Computed values

1. amorphous indium gallium oxide with an atomic In:Ga ratio of 1:5, Ga atom (bonded to 5 O; to 4 O without the defect; 2.37 Å from the defect) at interstitial H (charge -1; as a hydroxyl; nearest metals Ga at 2.4 Å, Ga at 2.7 Å, In at 2.7 Å, Ga at 2.8 Å and In at 3.2 Å): DFT-r2SCAN (remark: such values missed their lab check; a learned potential made the glass; it may ionize in a larger cell; metals trap two of the electrons, and in HSE06 such forms are almost never as stable as charge +1; the sign means little, as η is near 1) ⁷¹Ga quadrupolar coupling constant C_Q 16.7 MHz, EFG asymmetry parameter η 0.94